With mBJ, we obtain for rhombohedral Ni₂ZrTiO₆ (R3, #146) a largest spin moment on one atom of 1.797 μB.
Calculations on Ba2LuBiO6 (Fm-3m) with r²SCAN yield a static dielectric constant of 30.0.
Calculations on trigonal Sn₃S₂Se₄ (P3m1, #156) with PBEsol+D3(BJ) yield a theoretical band gap of 0.63 eV.
Experimentally, ScCo2Sn (Fm-3m) at ambient pressure has a saturation moment per atom of 0.255 μB (at 4.2 or 5 K). With HSE06, we obtain for Heusler ScCo₂Sn (at 10 GPa) a magnetic moment of 0.67 μB/atom.
With MACE-MPA-0 (machine-learned potential), we obtain for HfRuTiSi2 (I-4m2) (remark: without LO-TO splitting) a highest zone-center phonon of 467 cm-1.
When BaO (NaCl type, Fm-3m) is measured, the smallest direct gap is 3.98 eV (single crystal, 2 K, direct gap at X point). Calculations on hexagonal BaO (P6₃mc, #186) with r²SCAN yield a theoretical smallest direct gap of 2.901 eV.
In experiments on ZnSe (F-43m) at ambient pressure, the band gap is 2.58 eV (298 K, direct). With r²SCAN, we obtain for zinc blende ZnSe (at 2 GPa) a theoretical band gap of 1.99 eV.
Calculations on monoclinic LaY₃TeSe₃At₄ (Cm, #8) with rVV10 (remark: doubtful: it relaxed to a cell whose proportions differ from the given one's by over 8%) yield a shear modulus (Hill average) of 6.26 GPa, a Young's modulus (Hill average) of 17.36 GPa, a highest zone-centre vibration of the computed cell of 193.6 cm⁻¹, an energy of mixing from La4TeSe3At4 and Y4TeSe3At4 in the Cm structure of 2.517 meV/atom and a Poisson's ratio (Hill average) of 0.386.
With PBEsol, we obtain for tetragonal Ir₂RhCu (I-4m2, #119) a resistivity times mean free path, ρλ (mean over directions) of 6.471 10⁻¹⁶ Ω m², a resistivity times mean free path, ρλ (in the basal plane) of 5.305 10⁻¹⁶ Ω m², a resistivity times mean free path, ρλ (along c) of 11.54 10⁻¹⁶ Ω m², a Poisson's ratio (Hill average) of 0.301, a longitudinal speed of sound in a polycrystal of 5.366 km/s and a transverse speed of sound in a polycrystal of 2.861 km/s.
Calculations on orthorhombic Sr₂PdO₄ (Cmmm, #65) with HSE06 yield a theoretical band gap of 2.38 eV.
With r²SCAN, we obtain for trigonal CaIn₂Ga₂ (P-3m1, #164) a resistivity times mean free path, ρλ (along c) of 17.86 10⁻¹⁶ Ω m².
With PBEsol, we obtain for orthorhombic VRuAgAu (Pmmm, #47) a longitudinal speed of sound in a polycrystal of 4.890 km/s, a transverse speed of sound in a polycrystal of 2.475 km/s and an elastic Debye temperature of 335.6 K.